| Compound | System | Method | Remark | Result |
|---|---|---|---|---|
| a-InGaZnO (In:Ga:Zn = 2:3:1) | O atom (bonded to 1 In, 1 Ga and 1 Zn; 2.71 Å from the defect) at interstitial H (charge -1; as H on metal; nearest metals In at 1.9 Å, In at 2.0 Å, Ga at 2.7 Å, In at 3.1 Å and Zn at 3.2 Å) | DFT-r2SCAN | such values missed their lab check; a learned potential made the glass; usually not the lowest form at this charge; includes a lasting rearrangement of the glass | nuclear quadrupole coupling constant C_Q of ¹⁷O 5.25 MHz; EFG asymmetry parameter η 0.46 |
| a-InGaZnO (In:Ga:Zn = 2:1:3) | O atom (bonded to 2 In, 1 Ga and 1 Zn; 2.83 Å from the defect) at an O vacancy holding one H (charge +1; as H on metal; the missing O was bonded to 3 In; nearest metals In at 2.1 Å, In at 2.2 Å, In at 2.6 Å, Ga at 2.7 Å and Ga at 3.2 Å) | HSE06 on r²SCAN geometries | such values missed their lab check; a learned potential made the glass; the sign means little, as η is near 1 | nuclear quadrupole coupling constant C_Q of ¹⁷O -1.52 MHz |
| amorphous In-Zn-O with In:Zn = 1:3 | O atom (bonded to 4 Zn; 3.42 Å from the defect) at an O vacancy holding one H (charge -1; as H on metal; the missing O was bonded to 1 In and 3 Zn; nearest metals In at 1.5 Å, Zn at 1.8 Å, Zn at 1.9 Å, Zn at 2.2 Å and In at 3.3 Å) | LAK on r²SCAN geometries | such values missed their lab check; a learned potential made the glass; it may ionize in a larger cell; metals trap two of the electrons, and in HSE06 such forms are almost never as stable as charge +1 | nuclear quadrupole coupling constant C_Q of ¹⁷O 2.21 MHz |
| a-InGaZnO (In:Ga:Zn = 10:1:1) | O atom (bonded to 2 In and 1 Zn; 3.44 Å from the defect) at an O vacancy with one H 2.5 Å away (charge -1; as H on metal; the missing O was bonded to 3 In and 1 Ga; the metals nearest to the vacant site are Ga at 1.6 Å, In at 2.1 Å, In at 2.2 Å, In at 2.4 Å and In at 3.6 Å) | DFT-r2SCAN | such values missed their lab check; a learned potential made the glass; the structure isn't a minimum in HSE06; metals trap two of the electrons, and in HSE06 such forms are almost never as stable as charge +1 | nuclear quadrupole coupling constant C_Q of ¹⁷O 3.68 MHz; EFG asymmetry parameter η 0.34 |
| amorphous Ga-Zn oxide (Ga:Zn = 1:1) | O atom (bonded to 1 Ga and 2 Zn; to 1 Ga and 3 Zn without the defect; 2.85 Å from the defect) at an O vacancy holding one H (charge -1; as H on metal; the missing O was bonded to 1 Ga and 2 Zn; nearest metals Zn at 1.5 Å, Zn at 2.1 Å, Ga at 2.7 Å, Ga at 2.9 Å and Ga at 3.4 Å) | LAK on r²SCAN geometries | such values missed their lab check; a learned potential made the glass; metals trap two of the electrons | nuclear quadrupole coupling constant C_Q of ¹⁷O 4.49 MHz |
| amorphous Ga-Zn-O with Ga:Zn = 1:2 | O atom (bonded to 1 Ga and 3 Zn at 1.82 to 2.40 Å), undefected host, quenched structure no. 4 | r²SCAN with semicore states | such values missed their lab check; a learned potential made the glass | nuclear quadrupole coupling constant C_Q of ¹⁷O 4.39 MHz |
| amorphous In-Ga-O with In:Ga = 1:1 | O atom (bonded to 1 In and 2 Ga; 2.36 Å from the defect) at an O vacancy with one H 2.1 Å away (charge -1; as H on metal; the missing O was bonded to 1 In and 2 Ga; the metals nearest to the vacant site are Ga at 1.4 Å, In at 1.7 Å, Ga at 2.5 Å, Ga at 3.4 Å and Ga at 3.4 Å) | HSE06 on r²SCAN geometries | such values missed their lab check; a learned potential made the glass; the structure isn't a minimum in HSE06; metals trap two of the electrons, and in HSE06 such forms are almost never as stable as charge +1 | nuclear quadrupole coupling constant C_Q of ¹⁷O 4.36 MHz |
| a-InGaZnO (In:Ga:Zn = 5:1:6) | O atom (bonded to 4 In; 3.01 Å from the defect) at interstitial H (charge -1; as a hydroxyl; nearest metals In at 2.6 Å, In at 2.6 Å, In at 2.6 Å, Ga at 2.7 Å and Zn at 2.9 Å) | LAK on r²SCAN geometries | such values missed their lab check; a learned potential made the glass; it may ionize in a larger cell; metals trap two of the electrons, and in HSE06 such forms are almost never as stable as charge +1; includes a lasting rearrangement of the glass | nuclear quadrupole coupling constant C_Q of ¹⁷O 2.76 MHz |